Calculated properties

[DD-PBE0 on HSE06 geometries] diamond cubic silicon, boron–manganese defect pair (B_Si–Mn_i), charge +1, spin 5/2, about C3v symmetry, nucleus: Si with 4 Si at 2.35 to 2.36 Å, 4.84 Å from the atom with the most spin, mean of 3 alike (remark: the isotropic part lacks core polarization): isotropic ²⁹Si hyperfine coupling a = -3.14 MHz, axial ²⁹Si hyperfine coupling b (A∥ = a + 2b) = -0.88 MHz